First-principles data

Within r2SCAN+rVV10, CsAgIn2Te4 (C2/c) is found to have a shear modulus of 8 GPa and a Young's modulus of 21 GPa.
Within r2SCAN+rVV10, HgCd2SeS2 (Imm2) is found to have a shear modulus of 14 GPa and a Young's modulus of 40 GPa.
Within r2SCAN+U, high-pressure delta-O$_{5}$V$_{2}$ is found to have a shear modulus of 65 GPa and a Young's modulus of 169 GPa.
Within r2SCAN+rVV10, Ag$_{2}$SiTe$_{3}$ (Cmc2$_{1}$) is found to have a shear modulus of 14 GPa and a Young's modulus of 39 GPa.